{"compound": "Sn4SrCs2", "space_group": "No. 63", "method": "PBE", "magnetic moment per atom [μB/atom]": 0.00}
{"compound": "CH3PCl3", "space_group": "No. 8", "method": "r2SCAN+D4", "magnetic moment per atom [μB/atom]": 0.00}
{"compound": "PdTl2F4", "space_group": "No. 123", "method": "r2SCAN", "magnetic moment per atom [μB/atom]": 0.00}
{"compound": "BiSmBa", "space_group": "No. 139", "method": "r2SCAN", "remark": "4f moments left out", "magnetic moment per atom [μB/atom]": 0.26}